Simulation summary

| Formula | Symmetry | Case | Theory | Bulk modulus K [GPa] |
|---|---|---|---|---|
| MgZrZn | P4/nmm | fixed MgZrAg cell | PET-OMat-S (machine-learned potential) | 49 |
| Sc2GaSb | Cmcm | - | MACE-MPA-0 (machine-learned potential) | 61 |